First-principles data

Formula	Space group	System	Functional	Remark	Result	experiment
CoBiO3	R3c	+1% biaxial strain parallel to (0001)	LDA	doubtful: the average over energy may be far from the value at the Fermi level itself, and can even change the other way	density of states within about 0.2 eV of the Fermi level 0.345 states/eV per atom	-
WNb3S4Se4	-	two-dimensional crystal	LDA	-	density of states within about 0.2 eV of the Fermi level 0.620 states/eV per atom	-
IrCuAl2	Cmme	-1.2% biaxial strain in the (010) plane	GGA-PBE	-	density of states within about 0.2 eV of the Fermi level 0.073 states/eV per atom	-
AuAg2Sn	Pmm2	-1.6% biaxial strain in the (010) plane	GGA-PBEsol	-	density of states within about 0.2 eV of the Fermi level 0.287 states/eV per atom; energy relative to the unstrained cell 4.235 meV/atom; mean in-plane stress, positive in tension -2.304 GPa	-
CuScAsCl	R3m	-	PBE+D3(BJ)	-	density of states within about 0.2 eV of the Fermi level 0.909 states/eV per atom; mean Fermi velocity 2.458 10⁵ m/s	-
Ba2P	R-3m	-	r²SCAN+D3(BJ)	-	density of states within about 0.2 eV of the Fermi level 0.483 states/eV per atom; mean Fermi velocity 3.800 10⁵ m/s	-
ReSeTe	P-6m2	-	LDA	-	density of states within about 0.2 eV of the Fermi level 0.974 states/eV per atom; largest spin moment on one atom 0.000 μB	-
Ga2Se2Te	R3m	on the lattice of Sb2Se2Te	MS2	doubtful	density of states within about 0.2 eV of the Fermi level 0.342 states/eV per atom	-
GaTiSb	Fdd2	+2.4% biaxial strain parallel to (010)	LDA	-	density of states within about 0.2 eV of the Fermi level 0.386 states/eV per atom; energy relative to the unstrained cell 11.86 meV/atom; mean in-plane stress, positive in tension 4.305 GPa	-
Se	C2/m	at 3 GPa	r²SCAN	doubtful	density of states within about 0.2 eV of the Fermi level 0.106 states/eV per atom	-
SnSi3C2Ge2	Cm	+2% uniaxial strain along [001], other dimensions held	GGA-PBEsol	-	density of states within about 0.2 eV of the Fermi level 0.118 states/eV per atom; energy relative to the unstrained cell 4.245 meV/atom; uniaxial stress, positive in tension 4.127 GPa	-
PdNiB2	Pmn21	-	revTPSS	-	density of states within about 0.2 eV of the Fermi level 0.371 states/eV per atom	-
WC-type NbN	P-6m2	-	GGA-PBEsol	-	density of states within about 0.2 eV of the Fermi level 0.118 states/eV per atom	-
NiCo2Fe3	Cmmm	+1.5% biaxial strain parallel to (010), zero out-of-plane strain	GGA-PBE	-	density of states within about 0.2 eV of the Fermi level 1.010 states/eV per atom; spin polarisation near the Fermi level -71.85 %; largest spin moment on one atom 2.788 μB; energy relative to the unstrained cell 6.169 meV/atom; mean in-plane stress, positive in tension 5.870 GPa	-
Pt2GeSi	P21/m	+1.5% biaxial strain in the (010) plane	MS2	-	density of states within about 0.2 eV of the Fermi level 0.254 states/eV per atom	-
ScAs	Fm-3m	at 16 GPa	GGA-PBEsol	-	density of states within about 0.2 eV of the Fermi level 0.136 states/eV per atom	-
RuNbTiHfN4	P2/m	-	GGA-PBEsol	-	density of states within about 0.2 eV of the Fermi level 0.742 states/eV per atom	-
La2VCrO6	P4/mmm	-	GGA-PBE	-	density of states within about 0.2 eV of the Fermi level 0.342 states/eV per atom; largest spin moment on one atom 2.623 μB	-
TaNb3C4	Cmmm	on the lattice of TaNb3N4	RPBE	-	density of states within about 0.2 eV of the Fermi level 0.330 states/eV per atom	-
TiWC	P3m1	-	GGA-PBEsol	-	density of states within about 0.2 eV of the Fermi level 0.345 states/eV per atom; mean Fermi velocity 2.228 10⁵ m/s; shear modulus (Hill average) 125.0 GPa; Young's modulus (Hill average) 322.7 GPa; elastic constant C11 475.1 GPa; elastic constant C12 171.1 GPa	-
CaSnPb2	P4/mmm	-	GGA-PBEsol	-	density of states within about 0.2 eV of the Fermi level 0.348 states/eV per atom	-
HfSnCu2O4	Cm	-	LDA	-	density of states within about 0.2 eV of the Fermi level 0.208 states/eV per atom	-
rock-salt HfN	Fm-3m	-	GGA-PBEsol	-	density of states within about 0.2 eV of the Fermi level 0.302 states/eV per atom; mean Fermi velocity 11.01 10⁵ m/s	-
GaCuO2	P3m1	-	r²SCAN	-	density of states within about 0.2 eV of the Fermi level 0.330 states/eV per atom; mean Fermi velocity 1.742 10⁵ m/s; spin polarisation near the Fermi level -58.78 %; largest spin moment on one atom 0.185 μB	-
SnHfP2I2	Pm	-2% biaxial strain parallel to (100)	optB88-vdW	-	density of states within about 0.2 eV of the Fermi level 0.368 states/eV per atom; energy relative to the unstrained cell 5.422 meV/atom; mean in-plane stress, positive in tension -1.377 GPa	-
NbFeBa2O6	P4/mmm	+1.2% strain applied along the [001] axis	GGA-PBEsol	not the ground state	density of states within about 0.2 eV of the Fermi level 0.252 states/eV per atom; spin polarisation near the Fermi level -45.17 %; largest spin moment on one atom 3.091 μB; energy relative to the unstrained cell 0.738 meV/atom; uniaxial stress, positive in tension 1.492 GPa	-
SnTaS3Se	P3m1	-	r²SCAN	-	density of states within about 0.2 eV of the Fermi level 0.398 states/eV per atom	-
ZrMoN2	P-3m1	+2% biaxial strain in the (11-20) plane	r²SCAN+rVV10	-	density of states within about 0.2 eV of the Fermi level 0.297 states/eV per atom	-
Ga4NAsSb2	R3m	-	r²SCAN	-	density of states within about 0.2 eV of the Fermi level 0.166 states/eV per atom	-
Sn2Cu3Ni3	Pmm2	+0.5% biaxial strain parallel to (001)	GGA-PBE	-	density of states within about 0.2 eV of the Fermi level 0.546 states/eV per atom; energy relative to the unstrained cell 0.301 meV/atom	-
Cd2Rh	P4/mmm	+0.8% biaxial strain parallel to (001)	GGA-PBE	-	density of states within about 0.2 eV of the Fermi level 0.370 states/eV per atom; mean Fermi velocity 7.269 10⁵ m/s	-
Ru	Fm-3m	-	GGA-PBEsol	-	density of states within about 0.2 eV of the Fermi level 1.098 states/eV per atom; mean Fermi velocity 6.678 10⁵ m/s; shear modulus (Hill average) 203.8 GPa; Young's modulus (Hill average) 510.5 GPa; elastic constant C11 520.0 GPa; elastic constant C12 255.2 GPa	Ru (P63/mmc): shear modulus = 172.6 GPa, Young's modulus = 413.7 GPa (annealed)